Calculations on Cl4 I2 In1 Na3 in #2 with hybrid DFT (HSE06) (remark: doubtful: it includes the strain energy of another functional's geometry) yield a formation energy referenced to the R-3 phases of Na3InCl6 and Na3InI6 of 18.67 meV per atom.